We ran RPBE on r2SCAN geometries on interstitial Re in Ni3Si [Pm-3m] (remark: not checked against measurements; it pushes an atom of Ni off its site) and found that its heat of solution of Re from bulk rhenium is 4.49 eV. We ran DD-PBE0 on r2SCAN geometries on silver interstitial in amorphous La$_2$O$_3$ (defect charge +1, E$_F$ at mid-gap, mean over cells (lowest-energy site in each)) (remark: not checked against measurements; a learned potential made the glass; the glass settled further in some cells) and found that its solution energy with a gas-phase Ag atom as reference is -1.58 eV. We ran PBEsol on r2SCAN geometries on an iridium dopant on a titanium site in TiSi [Pnma] (remark: not checked against measurements) and found that its solution energy of Ir relative to bulk Ir and bulk Ti is 1.79 eV. We ran RPBE on r2SCAN geometries on a cobalt dopant on an aluminum site in ScAl [Pm$\bar{3}$m] (remark: not checked against measurements) and found that its solution energy of Co relative to bulk Co and bulk Al is 0.14 eV. We ran DFT-r2SCAN on interstitial Li in Ti [P63/mmc] (remark: not checked against measurements) and found that its heat of solution of Li from bulk lithium is 2.77 eV. When a lithium dopant on a tantalum site in TaN [P$\bar{6}$m2] (element-rich limits at μ$_i$ = μ$_i$(pure element) or where a vacancy formation energy reaches zero, other compounds neglected) is calculated with DFT-r2SCAN (remark: not checked against measurements; a structure wasn't relaxed in its final electronic state), the defect formation energy of dissolved Li, Ta-rich chemical potentials, bulk Li reference is 2.24 eV and the defect formation energy of dissolved Li, N-rich chemical potentials, bulk Li reference is -0.42 eV. When an iridium dopant on an aluminum site in PtAl$_2$ [Fm$\bar{3}$m] (element-rich limits at μ$_i$ = μ$_i$(pure element) or where a vacancy formation energy reaches zero, other compounds neglected) is calculated with PBEsol on r2SCAN geometries (remark: not checked against measurements), the defect formation energy of dissolved Ir, Pt-rich chemical potentials, bulk Ir reference is 0.49 eV and the defect formation energy of dissolved Ir, Al-rich chemical potentials, bulk Ir reference is 1.79 eV. When a sodium dopant on an aluminum site in Ti$_2$AlN [P6$_3$/mmc] is calculated with optB86b-vdW on r2SCAN geometries (remark: not checked against measurements), the solution energy of Na relative to bulk Na and bulk Al is 3.01 eV. When a scandium dopant on a silicon site in WSi$_2$ [I4/mmm] is calculated with DFT-r2SCAN (remark: not checked against measurements; may not be converged with the cell's size), the solution energy of Sc relative to bulk Sc and bulk Si is 1.23 eV. We ran DFT-r2SCAN on rhenium interstitial in amorphous Ta$_4$N (inserted into the largest voids, then relaxed, average over sites) (remark: not checked against measurements; a learned potential made the glass) and found that its insertion energy relative to bulk Re is -0.18 eV. We ran PBEsol on rescaled r2SCAN geometries on Br bound to the Co vacancy in CoSi [P2$_1$3] (7 Si and 6 Co around Br, counting Co vacancy formation relative to pure Co, Br supplied by HBr with loss of H$_2$) (remark: not checked against measurements) and found that its heat of solution without zero-point correction is 8.08 eV and its E$_{sol}$ incl. r2SCAN ZPE is 8.08 eV. We ran rev-vdW-DF2 on r2SCAN+rVV10 geometries on one triplet O2 molecule in a-GeS$_2$ (guest in the most stable position of one cell, its centre 3.1 Å from the nearest atom of the empty glass, nearest guest–host pair O–S at 3.09 Å) (remark: not checked against measurements; a learned potential made the glass; the search can miss sites where the gas takes an electron or reacts) and found that its ΔE$_{sol}$ (free gas → dissolved state, negative if exothermic) is -0.14 eV. When a zirconium dopant on a niobium site in NbAl$_3$ [I4/mmm] is calculated with PBEsol on r2SCAN geometries (remark: not checked against measurements), the solution energy of Zr relative to bulk Zr and bulk Nb is -0.04 eV. When interstitial iodine in IrAl [Pm$\bar{3}$m] (favoured position for I, neighbours 2 Al and 4 Ir, strong Al relaxation off the ideal lattice, I supplied by I2 gas) is calculated with r2SCAN+rVV10 on rescaled r2SCAN geometries (remark: not checked against measurements; the real crystal is probably full of vacancies, unlike this ideal one; the small cell strains the interstitial, raising its energy), the heat of solution without zero-point correction is 14.26 eV and the E$_{sol}$ incl. r2SCAN ZPE is 14.29 eV. We ran PBEsol on rescaled r2SCAN geometries on B bound to the Si vacancy in Pd$_2$Si [P$\bar{6}$2m] (ground-state Si site, CN of B = 9 Pd, including the cost of creating the vacancy, B from α-rh. B, removed Si to its elemental standard state) (remark: not checked against measurements) and found that its heat of solution without zero-point correction is 1.78 eV. When one H2O molecule in amorphous ZrSiO4 (at one cell's lowest site, centred 1.96 Å from the nearest atom of the undisturbed glass, closest contact H to O 1.60 Å) is calculated with PBE0-D3(BJ) on r2SCAN+rVV10 geometries (remark: not checked against measurements; a learned potential made the glass; bonds of the glass change; for the intact gas, which may also react with the glass), the ΔE$_{sol}$ (free gas → dissolved state, negative if exothermic) is -1.28 eV. We ran RPBE on rescaled r2SCAN geometries on interstitial iodine in TaC [Fm$\bar{3}$m] (lowest-energy site, I kicks out C and occupies its site, I coordinated by 6 Ta and 12 C, host C displaced off-lattice, I referenced to HI with H$_2$ as by-product) (remark: not checked against measurements; the small cell strains the interstitial, raising its energy) and found that its heat of solution without zero-point correction is 14.07 eV and its E$_{sol}$ incl. r2SCAN ZPE is 14.11 eV. When S bound to the Si vacancy in Ti$_5$Si$_3$ [P6$_3$/mcm] (9 Ti and 2 Si around S, counting Si vacancy formation relative to pure Si, S supplied by H$_2$S with loss of H$_2$) is calculated with RPBE on rescaled r2SCAN geometries (remark: not checked against measurements), the heat of solution without zero-point correction is -0.15 eV and the E$_{sol}$ incl. r2SCAN ZPE is -0.23 eV. We ran PBEsol on r2SCAN geometries on a calcium dopant on a tantalum site in Ta$_4$N$_5$ [I4/m] (remark: not checked against measurements) and found that its solution energy of Ca relative to bulk Ca and bulk Ta is 0.96 eV. We ran RPBE on r2SCAN geometries on K on Au's site in AuAl2 [Fm-3m] (remark: not checked against measurements) and found that its solution energy of K relative to bulk K and bulk Au is 5.29 eV. We ran DFT-r2SCAN on an extra Be atom in amorphous W4N (relaxed from the largest voids, mean over sites) (remark: not checked against measurements; a learned potential made the glass; the glass settled further at some sites) and found that its insertion energy relative to bulk Be is -0.37 eV. When a zirconium dopant on a silicon site in TiSi$_2$ [Cmcm] (most stable of the symmetry-inequivalent sites) is calculated with optB86b-vdW on r2SCAN geometries (remark: not checked against measurements), the solution energy of Zr relative to bulk Zr and bulk Si is 0.94 eV. When interstitial chlorine in TaSi$_2$ [P6$_2$22] (ground-state site, Cl source: HCl, by-product: H$_2$) is calculated with r2SCAN+rVV10 on rescaled r2SCAN geometries (remark: not checked against measurements), the heat of solution without zero-point correction is 7.50 eV and the E$_{sol}$ incl. r2SCAN ZPE is 7.50 eV. We ran DFT-r2SCAN on a tin dopant on a nitrogen site in TiTaN$_2$ [I4$_1$/amd] (chemically ordered alloy) (remark: not checked against measurements) and found that its defect formation energy of dissolved Sn, chemical potentials set by bulk Sn and N$_2$ is 10.67 eV.